r2SCAN gives Li4Ca(BO3)2 [Pnnm] a ΔEf of -2.63 eV per atom.
r2SCAN gives Na2BeGeO4 [P2_1/c] a ΔEf of -2.21 eV per atom.
r2SCAN predicts that AgRhSnS4 [Imma] has a ΔEf of -0.54 eV per atom.
r2SCAN predicts that Ti2SnO6 [P-31m] has a ΔEf of -2.79 eV per atom.